Computed values

interstitial H near the interface of amorphous SiO2 on β-Ga2O3(-201) (1.5 Å into the amorphous SiO2 from interface 2, bonded to 1 O at charge +1, bonded to 1 Ga at charge -1) was studied in hybrid DFT (HSE06) (remark: one site in one model; the H stays a proton, with its electrons on the stack's own atoms; this method missed its lab check), where its one third of the trace of the 69Ga hyperfine tensor A, atom with the most spin, charge state 0 equals 4589.6 MHz. Within hybrid DFT (HSE06), oxygen occupying an arsenic lattice site near the interface of Al2O3 on As-terminated In0.5Ga0.5As(001) (9.4 Å into the In0.5Ga0.5As from interface 2, the lower As-terminated (001) face of In0.5Ga0.5As against Al2O3, at a site bonded to 2 Ga + 2 In) (remark: one site in one model; this method missed its lab check) is found to have a one third of the trace of the 69Ga hyperfine tensor A, atom with the most spin, charge state 0 of 1475.4 MHz. Within hybrid DFT (HSE06), an N vacancy with added H and F near the interface of Si3N4 on the polar faces of GaN (1.2 Å into the amorphous Si3N4 from interface 1, the Ga face, (0001), of GaN against Si3N4) (remark: one site in one model; this method missed its lab check) is found to have a one third of the trace of the 69Ga hyperfine tensor A, atom with the most spin, charge state 0 of 2006.8 MHz. an As vacancy near the interface of HfO2 on Ga-terminated GaAs(001) (7.6 Å into the GaAs from interface 1, the upper cation-terminated (001) face of GaAs against HfO2, at a site bonded to 4 Ga) was studied in hybrid DFT (HSE06) (remark: one site in one model; this method missed its lab check), where its one third of the trace of the 69Ga hyperfine tensor A, atom with the most spin, charge state 0 equals 1884.9 MHz. Within hybrid DFT (HSE06), an N vacancy with added H near the interface of SiO2 on the polar faces of Al0.25Ga0.75N (1.3 Å into the Al0.25Ga0.75N from interface 1, the metal face, (0001), of Al0.25Ga0.75N against SiO2) (remark: one site in one model; the passivant doesn't stay bonded at the defect; the defect moves or rebonds away from this site; its depth differs with its charge; this method missed its lab check) is found to have a one third of the trace of the 69Ga hyperfine tensor A, atom with the most spin, charge state +3 of 3944.5 MHz. Within hybrid DFT (HSE06), an As vacancy near the interface of pseudomorphic In0.5Ga0.5P on GaAs(001) (4.9 Å into the GaAs from interface 1, at a site bonded to 4 Ga) (remark: one site in one model; this method missed its lab check) is found to have a one third of the trace of the 69Ga hyperfine tensor A, atom with the most spin, charge state 0 of 1827.0 MHz. Within hybrid DFT (HSE06), V_N near the interfaces of Si3N4 on polar-terminated Al0.25Ga0.75N (1.5 Å into the amorphous Si3N4 from interface 1, the metal face, (0001), of Al0.25Ga0.75N against Si3N4, at a site bonded to 1 Ga + 2 Si) (remark: one site in one model; the defect moves or rebonds away from this site; this method missed its lab check) is found to have a one third of the trace of the 69Ga hyperfine tensor A, atom with the most spin, charge state 0 of 1790.3 MHz.